Relaxed structures from a DFT study of Ag at the coincidence interface of Ir(111) with β-Si3N4(0001)

They can include metastable forms and reference structures, such as a clean host or a free molecule. Learned potentials proposed many of the starting structures, and made any amorphous part.

A periodic cell (AgIr124N96Si72), relaxed in r2SCAN with the first 67 atoms held:
293
Lattice="13.5935 0 0 -6.7967 11.7723 0 -0.6622 -0.2067 22.9038" pbc="T T T"
Ir -0.175 1.789 1.442
Ir 5.171 1.795 1.435
Ir 10.735 1.868 1.389
Ir 0.954 4.197 1.37
Ir -2.969 6.338 1.383
Ir -3.002 11.196 1.44
Ir -0.253 11.193 1.434
Ir 9.219 4.051 1.47
Ir 7.773 6.46 1.53
Ir -0.32 6.565 1.455
Ir 2.485 6.605 1.521
Ir 5.256 11.116 1.526
Ir -1.621 4.132 1.635
Ir 3.691 4.161 1.587
Ir 6.486 4.155 1.584
Ir -4.312 8.729 1.578
Ir 1.13 8.877 1.57
Ir 3.842 8.855 1.643
Ir -5.702 11.151 1.582
Ir 2.544 11.29 1.57
Ir 2.469 1.737 1.694
Ir 7.839 1.787 1.68
Ir 5.148 6.513 1.658
Ir 6.515 8.815 1.656
Ir -1.596 8.893 1.679
Si 2.797 -0.15 20.997
N 4.523 0.003 20.964
N 11.264 1.145 21
N 2.027 1.412 20.97
N 6.979 1.462 20.963
Si 5.244 1.575 20.997
N 0.154 5.288 21.009
N 8.917 5.367 21.014
N -2.249 8.92 20.965
N 1.953 9.21 21.017
N 6.962 9.413 21.047
Si -1.275 10.36 20.984
Si -1.239 2.528 21.108
Si 9.57 3.732 21.108
N 4.636 4.958 21.062
Si -1.589 5.54 21.111
Si 5.614 6.447 21.135
Si 2.742 7.613 21.112
Si 5.185 9.518 21.121
N -2.284 3.933 21.216
N 4.514 7.858 21.194
N 8.872 -0.081 22.366
Si 10.645 0.282 22.378
Si 7.887 1.444 22.43
Si 1.595 2.211 22.436
N 4.719 2.359 22.413
N 2.426 3.825 22.381
Si 4.23 4.003 22.446
Si 1.222 5.179 22.379
Si 8.481 6.345 22.387
N 6.786 6.453 22.375
N 2.162 6.594 22.355
N -4.546 8.063 22.375
Si -2.733 8.147 22.429
Si -5.604 9.538 22.435
Si 1.342 10.043 22.408
N -0.333 10.408 22.403
N 4.593 10.528 22.363
N -4.419 10.777 22.409
N -0.151 2.511 22.5
N 9.013 2.805 22.5
N -2.12 6.487 22.5
Ir 11.981 1.028 3.634
Ir 1.072 5.693 3.633
Ir 9.274 5.687 3.647
Ir 3.861 0.971 3.743
Ir 6.497 0.971 3.741
Ir -4.333 10.394 3.743
Ir 1.107 10.448 3.736
Ir -1.625 10.467 3.741
Ir 1.071 0.991 3.798
Ir 9.277 1.035 3.814
Ir -0.272 3.344 3.806
Ir 2.425 3.345 3.826
Ir 5.155 3.34 3.76
Ir 7.905 3.368 3.787
Ir 10.616 3.366 3.808
Ir -1.617 5.7 3.784
Ir 3.773 5.711 3.779
Ir 6.527 5.688 3.787
Ir -2.971 8.034 3.808
Ir -0.251 8.049 3.771
Ir 7.906 8.031 3.768
Ir 2.438 8.087 3.783
Ir 5.169 8.065 3.824
Ir 6.549 10.422 3.805
Ir 3.84 10.458 3.763
Ir 7.905 0.229 5.947
Ir -0.281 0.206 6.017
Ir 2.434 0.216 5.976
Ir 5.168 0.22 5.993
Ir 10.63 0.209 5.996
Ir -1.626 2.546 5.981
Ir 1.083 2.561 6.006
Ir 3.805 2.559 5.977
Ir 6.536 2.57 5.967
Ir 9.265 2.587 6.019
Ir -2.992 4.936 5.984
Ir -0.244 4.926 5.97
Ir 2.449 4.934 5.968
Ir 5.148 4.909 5.968
Ir 7.883 4.94 5.984
Ir -4.364 7.266 5.95
Ir -1.611 7.262 5.959
Ir 1.119 7.278 5.976
Ir 3.796 7.282 6.012
Ir 6.524 7.267 6.016
Ir -5.697 9.628 5.979
Ir -2.994 9.626 5.955
Ir -0.267 9.638 5.952
Ir 2.455 9.639 5.969
Ir 5.178 9.636 6.024
Ir -0.251 6.495 8.139
Ir -1.631 8.826 8.12
Ir 1.091 8.847 8.145
Ir -2.988 11.184 8.128
Ir 2.47 1.758 8.227
Ir 5.191 1.788 8.181
Ir 7.914 1.808 8.186
Ir 10.638 1.791 8.223
Ir 1.086 4.148 8.199
Ir 3.796 4.138 8.176
Ir 6.537 4.137 8.173
Ir -1.611 4.153 8.162
Ir 9.259 4.152 8.232
Ir -3.048 6.536 8.192
Ir 5.15 6.466 8.181
Ir -4.349 8.829 8.226
Ir 3.79 8.84 8.2
Ir 6.516 8.846 8.226
Ir -5.716 11.216 8.221
Ir 2.468 11.214 8.153
Ir -0.178 11.264 8.156
Ir -0.275 1.761 8.259
Ir 2.418 6.489 8.34
Ir 7.903 6.524 8.253
Ir 5.156 11.177 8.339
Ir -1.498 10.417 10.17
Ir 2.45 3.342 10.333
Ir -1.671 5.845 10.252
Ir -0.286 8.038 10.294
Ir 5.082 7.973 10.331
Ir -4.335 10.452 10.347
Ir 3.923 0.918 10.398
Ir 6.684 0.976 10.415
Ir -0.238 3.269 10.407
Ir 5.215 3.293 10.406
Ir 7.922 3.409 10.403
Ir 10.683 3.48 10.405
Ir 6.525 5.686 10.386
Ir 1.146 10.359 10.352
Ir 11.97 0.927 10.483
Ir 1.175 1.053 10.496
Ir 3.803 5.553 10.476
Ir 9.21 5.808 10.504
Ir 7.848 8.112 10.483
Ir 6.58 10.415 10.5
Ir 0.971 5.625 10.569
Ir -2.939 8.213 10.588
Ag 9.32 1.006 10.738
Ir 2.314 7.983 10.666
Ir 3.808 10.303 10.658
N 2.168 9.651 11.959
Si 5.183 1.829 12.409
Si 9.378 3.758 12.448
N 7.014 9.308 12.365
Si 5.25 9.513 12.447
Si -1.427 10.384 12.436
N 4.33 0.197 12.492
N 11.571 1.084 12.504
N 1.699 1.231 12.5
N 6.818 1.329 12.495
Si -1.183 2.575 12.491
N -2.395 3.872 12.5
N 0.157 5.415 12.52
N 8.988 5.413 12.525
Si -1.566 5.523 12.5
Si 5.792 6.299 12.474
Si 3.233 6.892 12.512
N 4.788 7.811 12.471
N -2.33 8.897 12.489
Si -4.199 11.547 12.454
N 4.26 5.395 12.648
Si 1.551 10.215 13.642
N 9.079 0.045 13.682
N -0.24 10.325 13.745
Si 10.867 0.207 13.787
Si 7.954 1.416 13.777
Si 1.464 2.292 13.818
N 2.206 3.906 13.768
N -4.567 7.862 13.833
Si -5.582 9.285 13.815
N -0.239 2.611 13.944
N 4.72 2.633 13.876
N 8.948 2.871 13.874
Si 3.916 4.181 13.886
Si 1.16 5.332 13.873
Si 8.391 6.246 13.878
N -2.091 6.409 13.907
N 2.243 6.739 13.912
Si -2.817 8.014 13.85
N 4.759 10.352 13.883
N -4.565 10.683 13.91
N 6.639 6.316 13.954
N 2.009 9.312 15.141
N 4.522 0.014 15.21
Si -1.227 10.329 15.235
N 11.325 1.047 15.276
N 2.004 1.443 15.275
N 6.994 1.442 15.264
Si 5.234 1.657 15.262
Si -1.259 2.505 15.329
Si 9.521 3.737 15.303
N -2.311 3.925 15.296
N 4.49 4.998 15.334
N 0.185 5.386 15.326
N 8.838 5.362 15.328
Si -1.583 5.546 15.331
Si 5.561 6.405 15.334
Si 2.736 7.688 15.269
N 4.513 7.848 15.252
N -2.263 8.887 15.283
N 7.001 9.283 15.273
Si 5.246 9.469 15.302
Si -4.052 11.598 15.287
Si 1.535 10.158 16.637
N 9.047 0.004 16.668
Si 10.812 0.189 16.703
Si 7.997 1.438 16.693
Si 1.52 2.317 16.712
N 4.751 2.509 16.716
N 9.027 2.883 16.745
N 2.242 3.944 16.726
Si 1.2 5.388 16.735
Si 8.326 6.231 16.744
N 2.219 6.849 16.724
N -4.549 7.855 16.732
Si -2.783 8.042 16.719
Si -5.596 9.287 16.716
N -0.232 10.317 16.67
N 4.747 10.339 16.734
N -4.565 10.739 16.721
N -0.251 2.484 16.758
Si 4.007 4.124 16.753
N -2.057 6.42 16.764
N 6.553 6.404 16.767
N 4.518 0.005 18.114
N 11.322 1.043 18.149
N 2.008 1.446 18.147
N 7.011 1.456 18.137
Si 5.238 1.629 18.143
N -2.263 8.892 18.147
N 2.015 9.294 18.108
Si -1.23 10.342 18.119
Si -4.049 11.594 18.148
Si -1.243 2.492 18.196
Si 9.542 3.744 18.189
N -2.285 3.929 18.216
N 4.529 4.978 18.191
N 0.206 5.395 18.172
N 8.803 5.357 18.177
Si -1.563 5.552 18.2
Si 5.56 6.428 18.208
Si 2.747 7.675 18.171
N 4.512 7.858 18.197
N 6.999 9.314 18.163
Si 5.228 9.48 18.186
N 9.051 0 19.612
Si 10.815 0.194 19.585
Si 8.012 1.446 19.571
Si 1.52 2.319 19.582
N -0.252 2.481 19.638
N 4.748 2.496 19.581
N 9.04 2.896 19.635
N 2.254 3.943 19.645
Si 4.036 4.118 19.625
Si 1.202 5.379 19.599
Si 8.32 6.23 19.605
N -2.048 6.415 19.641
N 6.561 6.43 19.636
N 2.249 6.808 19.607
N -4.559 7.859 19.637
Si -2.785 8.033 19.579
Si -5.605 9.312 19.607
Si 1.523 10.142 19.566
N -0.236 10.331 19.555
N 4.728 10.345 19.617
N -4.553 10.737 19.58

A periodic cell (AgIr124N96Si72), relaxed in r2SCAN with the first 67 atoms held:
293
Lattice="13.5935 0 0 -6.7967 11.7723 0 -0.6622 -0.2067 22.9038" pbc="T T T"
Ir -0.175 1.789 1.442
Ir 5.171 1.795 1.435
Ir 10.735 1.868 1.389
Ir 0.954 4.197 1.37
Ir -2.969 6.338 1.383
Ir -3.002 11.196 1.44
Ir -0.253 11.193 1.434
Ir 9.219 4.051 1.47
Ir 7.773 6.46 1.53
Ir -0.32 6.565 1.455
Ir 2.485 6.605 1.521
Ir 5.256 11.116 1.526
Ir -1.621 4.132 1.635
Ir 3.691 4.161 1.587
Ir 6.486 4.155 1.584
Ir -4.312 8.729 1.578
Ir 1.13 8.877 1.57
Ir 3.842 8.855 1.643
Ir -5.702 11.151 1.582
Ir 2.544 11.29 1.57
Ir 2.469 1.737 1.694
Ir 7.839 1.787 1.68
Ir 5.148 6.513 1.658
Ir 6.515 8.815 1.656
Ir -1.596 8.893 1.679
Si 2.797 -0.15 20.997
N 4.523 0.003 20.964
N 11.264 1.145 21
N 2.027 1.412 20.97
N 6.979 1.462 20.963
Si 5.244 1.575 20.997
N 0.154 5.288 21.009
N 8.917 5.367 21.014
N -2.249 8.92 20.965
N 1.953 9.21 21.017
N 6.962 9.413 21.047
Si -1.275 10.36 20.984
Si -1.239 2.528 21.108
Si 9.57 3.732 21.108
N 4.636 4.958 21.062
Si -1.589 5.54 21.111
Si 5.614 6.447 21.135
Si 2.742 7.613 21.112
Si 5.185 9.518 21.121
N -2.284 3.933 21.216
N 4.514 7.858 21.194
N 8.872 -0.081 22.366
Si 10.645 0.282 22.378
Si 7.887 1.444 22.43
Si 1.595 2.211 22.436
N 4.719 2.359 22.413
N 2.426 3.825 22.381
Si 4.23 4.003 22.446
Si 1.222 5.179 22.379
Si 8.481 6.345 22.387
N 6.786 6.453 22.375
N 2.162 6.594 22.355
N -4.546 8.063 22.375
Si -2.733 8.147 22.429
Si -5.604 9.538 22.435
Si 1.342 10.043 22.408
N -0.333 10.408 22.403
N 4.593 10.528 22.363
N -4.419 10.777 22.409
N -0.151 2.511 22.5
N 9.013 2.805 22.5
N -2.12 6.487 22.5
Ir 11.981 1.029 3.636
Ir 1.072 5.692 3.631
Ir 9.274 5.688 3.645
Ir 3.866 0.971 3.738
Ir 6.497 0.972 3.744
Ir 5.144 3.343 3.746
Ir 1.108 10.445 3.74
Ir -1.623 10.465 3.74
Ir 1.07 0.993 3.799
Ir 9.278 1.034 3.808
Ir -0.256 3.342 3.788
Ir 2.429 3.342 3.837
Ir 7.904 3.368 3.785
Ir 10.62 3.363 3.808
Ir -1.608 5.688 3.804
Ir 3.774 5.71 3.78
Ir 6.517 5.682 3.802
Ir -2.971 8.032 3.806
Ir -0.249 8.047 3.77
Ir 7.907 8.029 3.764
Ir 2.437 8.075 3.772
Ir 5.168 8.064 3.825
Ir -4.333 10.405 3.76
Ir 6.55 10.423 3.804
Ir 3.84 10.455 3.765
Ir 7.904 0.227 5.937
Ir -0.279 0.208 6.013
Ir 2.439 0.21 5.98
Ir 5.164 0.219 5.991
Ir 10.631 0.204 5.983
Ir -1.624 2.548 5.975
Ir 1.083 2.56 6.022
Ir 3.807 2.557 5.991
Ir 6.544 2.566 5.969
Ir 9.263 2.589 6.008
Ir -3 4.938 5.982
Ir -0.244 4.918 5.979
Ir 2.45 4.929 5.981
Ir 5.151 4.904 5.974
Ir 7.889 4.939 5.987
Ir -4.362 7.268 5.952
Ir -1.612 7.262 5.957
Ir 1.122 7.275 5.975
Ir 3.798 7.279 6.012
Ir 6.528 7.269 6.015
Ir -5.698 9.622 5.979
Ir -2.989 9.622 5.955
Ir -0.265 9.631 5.951
Ir 2.455 9.638 5.968
Ir 5.183 9.632 6.025
Ir -0.25 6.491 8.146
Ir -1.628 8.819 8.12
Ir 1.095 8.837 8.14
Ir -2.98 11.18 8.137
Ir -0.192 11.249 8.14
Ir 2.476 11.203 8.146
Ir 2.468 1.762 8.236
Ir 5.18 1.792 8.187
Ir 7.914 1.793 8.184
Ir 10.645 1.794 8.218
Ir -1.611 4.148 8.156
Ir 1.096 4.137 8.223
Ir 3.799 4.125 8.177
Ir 6.538 4.134 8.177
Ir 9.26 4.16 8.22
Ir -3.05 6.534 8.195
Ir 5.151 6.462 8.192
Ir -4.35 8.833 8.226
Ir 3.79 8.835 8.192
Ir 6.517 8.843 8.223
Ir -5.715 11.22 8.226
Ir -0.261 1.763 8.26
Ir 2.417 6.468 8.35
Ir 7.901 6.521 8.257
Ir 5.17 11.169 8.32
Ir -1.686 5.827 10.249
Ir -1.48 10.401 10.174
Ir 9.29 0.989 10.323
Ir -0.29 8.03 10.294
Ir 5.083 7.999 10.337
Ir 1.165 10.384 10.349
Ir -4.337 10.462 10.342
Ir 3.974 0.878 10.391
Ir 6.713 0.98 10.442
Ir -0.286 3.284 10.384
Ir 5.26 3.285 10.399
Ir 7.947 3.36 10.42
Ir 10.67 3.422 10.423
Ir 3.826 5.594 10.446
Ir 6.535 5.684 10.386
Ir 11.899 0.941 10.486
Ir 1.109 1.026 10.484
Ir 9.208 5.808 10.502
Ir 7.85 8.109 10.49
Ir 6.572 10.409 10.496
Ir 0.936 5.666 10.563
Ir -2.941 8.208 10.588
Ir 2.309 7.991 10.667
Ir 3.784 10.353 10.665
Ag 2.48 3.318 10.799
N 2.166 9.656 11.966
Si 5.171 1.836 12.411
N 7.01 9.31 12.363
Si 5.246 9.521 12.444
Si -1.44 10.388 12.442
Si -4.21 11.564 12.444
N 4.322 0.201 12.488
N 11.583 1.091 12.51
N 1.69 1.255 12.488
N 6.805 1.336 12.507
Si -1.175 2.581 12.495
Si 9.371 3.762 12.455
N -2.402 3.869 12.51
N 0.145 5.435 12.519
N 8.988 5.418 12.526
Si -1.579 5.526 12.5
Si 5.788 6.305 12.47
Si 3.228 6.895 12.508
N 4.782 7.82 12.472
N -2.345 8.904 12.492
N 4.255 5.403 12.642
Si 1.545 10.221 13.641
N 9.073 0.049 13.681
N -0.247 10.327 13.745
Si 10.859 0.215 13.782
Si 7.952 1.42 13.776
Si 1.458 2.297 13.826
N 2.201 3.913 13.765
N -4.574 7.868 13.835
Si -5.586 9.293 13.813
N 4.71 2.639 13.879
N 8.944 2.874 13.878
Si 3.914 4.191 13.888
Si 1.152 5.341 13.87
Si 8.386 6.251 13.877
N -2.1 6.412 13.908
N 2.24 6.744 13.91
Si -2.824 8.018 13.853
N 4.755 10.359 13.881
N -4.577 10.699 13.901
N -0.24 2.623 13.952
N 6.634 6.32 13.952
N 2.005 9.316 15.14
N 4.518 0.018 15.21
Si -1.231 10.333 15.236
N 11.32 1.052 15.274
N 2.001 1.448 15.277
N 6.991 1.447 15.264
Si 5.231 1.662 15.263
Si -1.265 2.51 15.332
Si 9.516 3.742 15.304
N -2.315 3.93 15.299
N 4.486 5.005 15.335
N 0.181 5.392 15.325
N 8.832 5.367 15.328
Si -1.588 5.551 15.331
Si 5.558 6.412 15.333
Si 2.733 7.693 15.267
N 4.51 7.853 15.251
N -2.269 8.891 15.284
N 6.997 9.289 15.272
Si 5.242 9.475 15.3
Si -4.055 11.602 15.284
Si 1.532 10.161 16.637
N 9.044 0.008 16.668
Si 10.809 0.192 16.702
Si 7.993 1.441 16.693
Si 1.516 2.321 16.714
N 4.748 2.513 16.717
N 9.024 2.886 16.746
N 2.238 3.948 16.725
Si 1.196 5.392 16.734
Si 8.323 6.235 16.744
N 2.216 6.853 16.723
N -4.552 7.859 16.732
Si -2.786 8.045 16.721
Si -5.599 9.291 16.715
N -0.235 10.319 16.67
N 4.744 10.343 16.733
N -4.568 10.742 16.718
N -0.254 2.487 16.76
Si 4.004 4.128 16.753
N -2.061 6.424 16.765
N 6.55 6.408 16.767
N 4.516 0.008 18.114
N 11.32 1.045 18.149
N 2.006 1.448 18.147
N 7.009 1.458 18.138
Si 5.236 1.631 18.143
N -2.266 8.895 18.148
N 2.013 9.296 18.108
Si -1.232 10.344 18.12
Si -4.051 11.596 18.146
Si -1.246 2.493 18.197
Si 9.54 3.746 18.189
N -2.287 3.931 18.217
N 4.527 4.981 18.191
N 0.204 5.397 18.172
N 8.8 5.359 18.177
Si -1.565 5.554 18.2
Si 5.558 6.43 18.208
Si 2.745 7.678 18.171
N 4.51 7.86 18.197
N 6.997 9.317 18.163
Si 5.226 9.482 18.185
N 9.05 0.001 19.613
Si 10.814 0.195 19.585
Si 8.011 1.447 19.57
Si 1.519 2.32 19.583
N -0.253 2.482 19.639
N 4.747 2.497 19.581
N 9.039 2.897 19.635
N 2.253 3.944 19.644
Si 4.035 4.119 19.625
Si 1.201 5.38 19.598
Si 8.319 6.231 19.605
N -2.049 6.416 19.642
N 6.56 6.432 19.635
N 2.248 6.809 19.607
N -4.56 7.86 19.637
Si -2.786 8.034 19.579
Si -5.606 9.313 19.606
Si 1.522 10.143 19.566
N -0.237 10.332 19.555
N 4.727 10.346 19.617
N -4.555 10.738 19.579

A periodic cell (AgIr124N96Si72), relaxed in r2SCAN with the first 67 atoms held:
293
Lattice="13.5935 0 0 -6.7967 11.7723 0 -0.6622 -0.2067 22.9038" pbc="T T T"
Ir -0.175 1.789 1.442
Ir 5.171 1.795 1.435
Ir 10.735 1.868 1.389
Ir 0.954 4.197 1.37
Ir -2.969 6.338 1.383
Ir -3.002 11.196 1.44
Ir -0.253 11.193 1.434
Ir 9.219 4.051 1.47
Ir 7.773 6.46 1.53
Ir -0.32 6.565 1.455
Ir 2.485 6.605 1.521
Ir 5.256 11.116 1.526
Ir -1.621 4.132 1.635
Ir 3.691 4.161 1.587
Ir 6.486 4.155 1.584
Ir -4.312 8.729 1.578
Ir 1.13 8.877 1.57
Ir 3.842 8.855 1.643
Ir -5.702 11.151 1.582
Ir 2.544 11.29 1.57
Ir 2.469 1.737 1.694
Ir 7.839 1.787 1.68
Ir 5.148 6.513 1.658
Ir 6.515 8.815 1.656
Ir -1.596 8.893 1.679
Si 2.797 -0.15 20.997
N 4.523 0.003 20.964
N 11.264 1.145 21
N 2.027 1.412 20.97
N 6.979 1.462 20.963
Si 5.244 1.575 20.997
N 0.154 5.288 21.009
N 8.917 5.367 21.014
N -2.249 8.92 20.965
N 1.953 9.21 21.017
N 6.962 9.413 21.047
Si -1.275 10.36 20.984
Si -1.239 2.528 21.108
Si 9.57 3.732 21.108
N 4.636 4.958 21.062
Si -1.589 5.54 21.111
Si 5.614 6.447 21.135
Si 2.742 7.613 21.112
Si 5.185 9.518 21.121
N -2.284 3.933 21.216
N 4.514 7.858 21.194
N 8.872 -0.081 22.366
Si 10.645 0.282 22.378
Si 7.887 1.444 22.43
Si 1.595 2.211 22.436
N 4.719 2.359 22.413
N 2.426 3.825 22.381
Si 4.23 4.003 22.446
Si 1.222 5.179 22.379
Si 8.481 6.345 22.387
N 6.786 6.453 22.375
N 2.162 6.594 22.355
N -4.546 8.063 22.375
Si -2.733 8.147 22.429
Si -5.604 9.538 22.435
Si 1.342 10.043 22.408
N -0.333 10.408 22.403
N 4.593 10.528 22.363
N -4.419 10.777 22.409
N -0.151 2.511 22.5
N 9.013 2.805 22.5
N -2.12 6.487 22.5
Ir 11.978 1.027 3.636
Ir 1.072 5.694 3.631
Ir 9.274 5.687 3.648
Ir 3.862 0.973 3.741
Ir 6.496 0.971 3.743
Ir 5.146 3.345 3.748
Ir 1.105 10.444 3.736
Ir -1.623 10.467 3.737
Ir 1.067 0.993 3.796
Ir 9.275 1.035 3.809
Ir 2.427 3.345 3.828
Ir -0.265 3.354 3.805
Ir 7.902 3.368 3.789
Ir 10.617 3.365 3.807
Ir -1.615 5.701 3.785
Ir 3.773 5.711 3.785
Ir 6.528 5.686 3.79
Ir -2.969 8.031 3.809
Ir -0.252 8.048 3.779
Ir 7.905 8.027 3.77
Ir 2.436 8.075 3.77
Ir 5.168 8.061 3.826
Ir -4.328 10.389 3.757
Ir 3.829 10.445 3.778
Ir 6.549 10.422 3.798
Ir 7.902 0.224 5.939
Ir -0.281 0.205 6.011
Ir 2.431 0.217 5.965
Ir 5.165 0.216 5.988
Ir 10.629 0.206 5.987
Ir -1.633 2.537 5.971
Ir 1.079 2.554 6.007
Ir 3.808 2.557 5.978
Ir 6.543 2.565 5.97
Ir 9.262 2.589 6.009
Ir -2.99 4.939 5.987
Ir -0.246 4.917 5.977
Ir 2.447 4.932 5.97
Ir 5.15 4.902 5.972
Ir 7.886 4.94 5.989
Ir -4.36 7.266 5.957
Ir -1.607 7.262 5.971
Ir 1.119 7.275 5.988
Ir 3.795 7.28 6.014
Ir 6.526 7.267 6.018
Ir -5.702 9.627 5.978
Ir -2.993 9.626 5.956
Ir -0.268 9.627 5.964
Ir 2.456 9.64 5.969
Ir 5.183 9.63 6.024
Ir -1.608 4.138 8.149
Ir -1.629 8.828 8.14
Ir 1.081 8.844 8.139
Ir -2.996 11.184 8.121
Ir -0.193 11.24 8.146
Ir 2.466 1.756 8.228
Ir 5.187 1.783 8.175
Ir 7.909 1.796 8.186
Ir 10.643 1.792 8.22
Ir 1.092 4.147 8.201
Ir 3.796 4.136 8.176
Ir 6.538 4.133 8.18
Ir 9.261 4.163 8.226
Ir -0.258 6.501 8.162
Ir 5.15 6.46 8.186
Ir -3.038 6.553 8.214
Ir -4.357 8.832 8.229
Ir 3.786 8.832 8.201
Ir 6.514 8.845 8.226
Ir -5.717 11.217 8.218
Ir 2.473 11.2 8.153
Ir -0.278 1.757 8.252
Ir 7.902 6.517 8.258
Ir 5.166 11.166 8.322
Ir 2.399 6.488 8.355
Ir -1.683 5.769 10.235
Ir -1.515 10.446 10.164
Ir 9.289 0.997 10.328
Ir 2.45 3.335 10.332
Ir 5.091 7.99 10.335
Ir -4.335 10.463 10.341
Ir 3.919 0.917 10.396
Ir 6.71 0.976 10.44
Ir -0.245 3.264 10.41
Ir 5.214 3.286 10.406
Ir 7.936 3.354 10.418
Ir 10.676 3.415 10.421
Ir 6.533 5.678 10.386
Ir 1.162 10.396 10.354
Ir 11.898 0.934 10.482
Ir 1.164 1.049 10.496
Ir 3.809 5.55 10.478
Ir 9.216 5.811 10.51
Ir 7.84 8.111 10.489
Ir -2.989 8.188 10.547
Ir 6.576 10.425 10.501
Ir 0.997 5.585 10.571
Ir 2.379 8 10.627
Ir 3.797 10.354 10.668
Ag -0.282 8.037 10.754
N 2.172 9.651 11.954
Si 5.176 1.829 12.413
N 7.016 9.314 12.361
Si 5.25 9.52 12.446
Si -1.438 10.381 12.43
N 4.323 0.198 12.492
N 11.585 1.085 12.509
N 1.693 1.235 12.499
N 6.81 1.333 12.505
Si -1.172 2.572 12.498
Si 9.379 3.755 12.454
N -2.394 3.861 12.51
N 0.162 5.415 12.519
N 8.993 5.411 12.527
Si -1.564 5.516 12.492
Si 5.793 6.301 12.473
Si 3.232 6.9 12.501
N 4.793 7.817 12.472
N -2.347 8.895 12.475
Si -4.206 11.552 12.454
N 4.261 5.4 12.647
Si 1.549 10.217 13.637
N 9.076 0.044 13.679
N -0.245 10.319 13.738
Si 10.862 0.21 13.781
Si 7.956 1.416 13.776
Si 1.467 2.296 13.821
N 2.208 3.909 13.77
N -4.57 7.861 13.832
Si -2.82 8.014 13.842
Si -5.583 9.285 13.815
N 4.715 2.634 13.879
N 8.949 2.869 13.877
Si 3.918 4.185 13.886
Si 1.164 5.334 13.872
Si 8.39 6.245 13.878
N -2.087 6.41 13.898
N 2.242 6.747 13.903
N 4.758 10.355 13.883
N -4.567 10.685 13.909
N -0.234 2.617 13.952
N 6.639 6.316 13.954
N 2.008 9.314 15.137
N 4.523 0.014 15.209
Si -1.228 10.328 15.231
N 11.323 1.049 15.273
N 2.006 1.444 15.276
N 6.995 1.443 15.264
Si 5.235 1.658 15.263
Si -1.259 2.507 15.331
Si 9.521 3.738 15.304
N -2.31 3.927 15.297
N 4.49 5 15.334
N 0.187 5.39 15.324
N 8.838 5.363 15.329
Si -1.581 5.549 15.326
Si 5.561 6.407 15.333
Si 2.736 7.69 15.264
N 4.513 7.849 15.251
N -2.266 8.886 15.277
N 7 9.284 15.273
Si 5.245 9.471 15.301
Si -4.051 11.598 15.287
Si 1.534 10.159 16.635
N 9.047 0.005 16.667
Si 10.812 0.19 16.701
Si 7.996 1.438 16.693
Si 1.52 2.318 16.713
N 4.752 2.51 16.716
N 9.027 2.884 16.746
N 2.241 3.945 16.726
Si 1.2 5.389 16.734
Si 8.326 6.232 16.744
N 2.22 6.85 16.721
N -4.549 7.856 16.731
Si -2.783 8.042 16.716
Si -5.596 9.288 16.716
N -0.233 10.316 16.667
N 4.747 10.34 16.734
N -4.565 10.739 16.72
N -0.251 2.484 16.76
Si 4.007 4.125 16.753
N -2.057 6.421 16.76
N 6.553 6.405 16.767
N 4.518 0.006 18.114
N 11.321 1.043 18.149
N 2.008 1.446 18.148
N 7.011 1.456 18.137
Si 5.238 1.629 18.143
N -2.264 8.893 18.145
N 2.014 9.294 18.107
Si -1.23 10.342 18.117
Si -4.049 11.595 18.147
Si -1.244 2.492 18.196
Si 9.542 3.744 18.189
N -2.285 3.929 18.216
N 4.529 4.979 18.191
N 0.206 5.396 18.171
N 8.802 5.358 18.177
Si -1.563 5.553 18.198
Si 5.56 6.428 18.208
Si 2.747 7.676 18.169
N 4.512 7.858 18.196
N 6.998 9.315 18.163
Si 5.228 9.48 18.185
N 9.051 0 19.612
Si 10.815 0.194 19.585
Si 8.012 1.446 19.571
Si 1.52 2.319 19.582
N -0.252 2.481 19.639
N 4.747 2.496 19.581
N 9.04 2.896 19.635
N 2.254 3.944 19.645
Si 4.036 4.118 19.625
Si 1.202 5.379 19.598
Si 8.32 6.23 19.605
N -2.047 6.415 19.64
N 6.561 6.431 19.635
N 2.249 6.809 19.607
N -4.559 7.859 19.637
Si -2.784 8.034 19.578
Si -5.606 9.312 19.606
Si 1.523 10.142 19.565
N -0.237 10.331 19.554
N 4.728 10.345 19.616
N -4.553 10.737 19.58
